* N on O's site in amorphous InGaZnO4 of low density (5.24 g/cm³), mean over 3 sites with 1 In + 1 Ga + 1 Zn around the replaced O: HSE06 (remark: a learned potential made the glass; not checked against measurements, and a related check on crystals missed; a single hole may be bound too weakly) transition level below conduction band (+1/0) 1.77 eV, transition level below conduction band (0/-1) 0.98 eV, transition level above valence band (+1/0) 0.83 eV, transition level above valence band (0/-1) 1.62 eV